Task: estimate the r²SCAN on HSE06 geometries result for In on Ga's site next to a vacancy of Ga in wurtzite GaN (P63mc) (charge -2, spin 1/2, about Cs symmetry, nucleus: Ga with 4 N at 1.93 to 1.96 Å, 3.02 Å from the atom with the most spin) (remark: the isotropic part lacks core polarization; in a test radical the isotropic part was over 25% off the all-electron value).
Answer: A_iso(⁶⁹Ga) -8.25 MHz and ⁶⁹Ga anisotropic hyperfine parameter b (A∥ = a + 2b) 0.17 MHz